At the binary-encounter-Bethe (BEB) theory on G0W0 levels//ωB97X-D3(BJ) level, gaseous PdH(acac) (name: (acetylacetonato)hydridopalladium) (remark: not checked against measurements) shows a total electron-impact ionization cross section at 70 eV of 22.8 Å², a total electron-impact ionization cross section at 100 eV of 22.6 Å², a total electron-impact ionization cross section at 200 eV of 18.5 Å², a total electron-impact ionization cross section at 500 eV of 11.2 Å² and a total electron-impact ionization cross section at 1000 eV of 6.86 Å².

According to binary-encounter-Bethe (BEB) theory on G0W0 levels//ωB97X-D3(BJ), gaseous Ti(OMe)3(OSiMe3) (name: trimethoxo(trimethylsiloxo)titanium) (remark: not checked against measurements) has a total electron-impact ionization cross section at 70 eV of 33.0 Å², a total electron-impact ionization cross section at 100 eV of 32.5 Å², a total electron-impact ionization cross section at 200 eV of 26.3 Å², a total electron-impact ionization cross section at 500 eV of 15.7 Å² and a total electron-impact ionization cross section at 1000 eV of 9.56 Å².

According to binary-encounter-Bethe (BEB) theory on Hartree-Fock orbitals with an ωB97M-V threshold, gaseous Se(OH)(OtBu) (name: (tert-butoxo)(hydroxo)selenium) (remark: not checked against measurements) has a total electron-impact ionization cross section at 70 eV of 17.0 Å², a total electron-impact ionization cross section at 100 eV of 16.8 Å², a total electron-impact ionization cross section at 200 eV of 13.5 Å², a total electron-impact ionization cross section at 500 eV of 8.05 Å² and a total electron-impact ionization cross section at 1000 eV of 4.90 Å².

According to binary-encounter-Bethe (BEB) theory on G0W0 levels//ωB97X-D3(BJ), gaseous V(vinyl)4 (name: tetravinylvanadium) (remark: not checked against measurements) has a total electron-impact ionization cross section at 70 eV of 26.4 Å², a total electron-impact ionization cross section at 100 eV of 25.5 Å², a total electron-impact ionization cross section at 200 eV of 20.1 Å², a total electron-impact ionization cross section at 500 eV of 11.8 Å² and a total electron-impact ionization cross section at 1000 eV of 7.12 Å².

At the binary-encounter-Bethe (BEB) theory on G0W0 levels//ωB97X-D3(BJ) level, gaseous PhPO3H2 (name: phenylphosphonic acid) (remark: not checked against measurements) shows a total electron-impact ionization cross section at 70 eV of 21.5 Å², a total electron-impact ionization cross section at 100 eV of 21.3 Å², a total electron-impact ionization cross section at 200 eV of 17.4 Å², a total electron-impact ionization cross section at 500 eV of 10.4 Å² and a total electron-impact ionization cross section at 1000 eV of 6.35 Å².

At the binary-encounter-Bethe (BEB) theory on G0W0 levels//ωB97X-D3(BJ) level, gaseous GeH2(OH2) (name: aquadihydridogermanium) (remark: not checked against measurements) shows a total electron-impact ionization cross section at 70 eV of 7.69 Å², a total electron-impact ionization cross section at 100 eV of 7.18 Å², a total electron-impact ionization cross section at 200 eV of 5.42 Å², a total electron-impact ionization cross section at 500 eV of 3.08 Å² and a total electron-impact ionization cross section at 1000 eV of 1.84 Å².

According to binary-encounter-Bethe (BEB) theory on G0W0 levels//ωB97X-D3(BJ), gaseous TeCl(OtBu) (name: (tert-butoxo)chlorotellurium) (remark: not checked against measurements) has a total electron-impact ionization cross section at 70 eV of 21.9 Å², a total electron-impact ionization cross section at 100 eV of 21.0 Å², a total electron-impact ionization cross section at 200 eV of 16.4 Å², a total electron-impact ionization cross section at 500 eV of 9.44 Å² and a total electron-impact ionization cross section at 1000 eV of 5.68 Å².

According to binary-encounter-Bethe (BEB) theory on G0W0 levels//ωB97X-D3(BJ), gaseous SiCpF2 (name: (cyclopentadienyl)difluorosilicon) (remark: not checked against measurements) has a total electron-impact ionization cross section at 70 eV of 16.4 Å², a total electron-impact ionization cross section at 100 eV of 16.2 Å², a total electron-impact ionization cross section at 200 eV of 13.2 Å², a total electron-impact ionization cross section at 500 eV of 7.98 Å² and a total electron-impact ionization cross section at 1000 eV of 4.89 Å².

According to binary-encounter-Bethe (BEB) theory on G0W0 levels//ωB97X-D3(BJ), gaseous PEt3 (name: triethylphosphine) (remark: not checked against measurements) has a total electron-impact ionization cross section at 70 eV of 22.5 Å², a total electron-impact ionization cross section at 100 eV of 21.5 Å², a total electron-impact ionization cross section at 200 eV of 16.6 Å², a total electron-impact ionization cross section at 500 eV of 9.54 Å² and a total electron-impact ionization cross section at 1000 eV of 5.73 Å².

At the binary-encounter-Bethe (BEB) theory on G0W0 levels//ωB97X-D3(BJ) level, gaseous TiBr2 (name: titanium dibromide) (remark: not checked against measurements) shows a total electron-impact ionization cross section at 70 eV of 12.6 Å², a total electron-impact ionization cross section at 100 eV of 11.8 Å², a total electron-impact ionization cross section at 200 eV of 9.00 Å², a total electron-impact ionization cross section at 500 eV of 5.14 Å² and a total electron-impact ionization cross section at 1000 eV of 3.08 Å².

At the binary-encounter-Bethe (BEB) theory on G0W0 levels//ωB97X-D3(BJ) level, gaseous TaS2 (name: tantalum disulfide) (remark: not checked against measurements) shows a total electron-impact ionization cross section at 70 eV of 14.2 Å², a total electron-impact ionization cross section at 100 eV of 13.1 Å², a total electron-impact ionization cross section at 200 eV of 9.68 Å², a total electron-impact ionization cross section at 500 eV of 5.39 Å² and a total electron-impact ionization cross section at 1000 eV of 3.20 Å².

According to binary-encounter-Bethe (BEB) theory on G0W0 levels//ωB97X-D3(BJ), gaseous Nb(OEt)5 (name: pentaethoxoniobium) (remark: not checked against measurements) has a total electron-impact ionization cross section at 70 eV of 44.1 Å², a total electron-impact ionization cross section at 100 eV of 43.5 Å², a total electron-impact ionization cross section at 200 eV of 35.2 Å², a total electron-impact ionization cross section at 500 eV of 21.0 Å² and a total electron-impact ionization cross section at 1000 eV of 12.8 Å².

According to binary-encounter-Bethe (BEB) theory on G0W0 levels//ωB97X-D3(BJ), gaseous Sc(NH2)(OiPr)2 (name: amidodiisopropoxoscandium) (remark: not checked against measurements) has a total electron-impact ionization cross section at 70 eV of 28.2 Å², a total electron-impact ionization cross section at 100 eV of 27.7 Å², a total electron-impact ionization cross section at 200 eV of 22.2 Å², a total electron-impact ionization cross section at 500 eV of 13.2 Å² and a total electron-impact ionization cross section at 1000 eV of 8.03 Å².

According to binary-encounter-Bethe (BEB) theory on G0W0 levels//ωB97X-D3(BJ), gaseous CoCl2(NCMe) (name: (acetonitrile)dichlorocobalt) (remark: not checked against measurements) has a total electron-impact ionization cross section at 70 eV of 16.2 Å², a total electron-impact ionization cross section at 100 eV of 16.1 Å², a total electron-impact ionization cross section at 200 eV of 13.3 Å², a total electron-impact ionization cross section at 500 eV of 8.22 Å² and a total electron-impact ionization cross section at 1000 eV of 5.10 Å².

According to binary-encounter-Bethe (BEB) theory on G0W0 levels//ωB97X-D3(BJ), gaseous CdO (name: cadmium monoxide) (remark: not checked against measurements; spin-contaminated) has a total electron-impact ionization cross section at 70 eV of 6.45 Å², a total electron-impact ionization cross section at 100 eV of 6.51 Å², a total electron-impact ionization cross section at 200 eV of 5.60 Å², a total electron-impact ionization cross section at 500 eV of 3.57 Å² and a total electron-impact ionization cross section at 1000 eV of 2.25 Å².

According to binary-encounter-Bethe (BEB) theory on G0W0 levels//ωB97X-D3(BJ), gaseous ReO2Me (name: methyldioxorhenium) (remark: not checked against measurements) has a total electron-impact ionization cross section at 70 eV of 11.1 Å², a total electron-impact ionization cross section at 100 eV of 11.1 Å², a total electron-impact ionization cross section at 200 eV of 9.18 Å², a total electron-impact ionization cross section at 500 eV of 5.59 Å² and a total electron-impact ionization cross section at 1000 eV of 3.44 Å².